{"compound": "Mo4InAlC2", "space_group": "P-6m2", "method": "MS2", "density of states within about 0.2 eV of the Fermi level [states/eV per atom]": 0.568}
{"compound": "Hf3TaN", "space_group": "Pm-3m, #221", "method": "PBEsol", "density of states within about 0.2 eV of the Fermi level [states/eV per atom]": 0.547, "shear modulus (Hill average) [GPa]": 105.4, "Young's modulus (Hill average) [GPa]": 265.3, "elastic constant C11 [GPa]": 303.5, "elastic constant C12 [GPa]": 122.8, "elastic constant C44 [GPa]": 116.8}
{"compound": "Ta4Ti3W", "space_group": "P4/mmm, #123", "method": "PBEsol", "density of states within about 0.2 eV of the Fermi level [states/eV per atom]": 1.749}
{"compound": "WMoIr2Co4", "space_group": "Amm2, #38", "method": "MGGAC", "density of states within about 0.2 eV of the Fermi level [states/eV per atom]": 0.496, "spin polarisation near the Fermi level [%]": 25.33, "largest spin moment on one atom [μB]": 1.331}